| Compound | System | Method | Remark | O 1s core-electron binding energy shift (ΔCEBE), with the a-ZrO₂ interior average set to zero [eV] |
|---|---|---|---|---|
| a-ZrO₂/a-Al₂O₃ stack | O atom (bonded to 3 Zr at 2.04 to 2.22 Å; 0.7 Å into the amorphous ZrO2 from the interface) in a stack | HSE06 ΔSCF | atoms' shifts narrowly missed their lab check; one small model of the interface | -0.03 |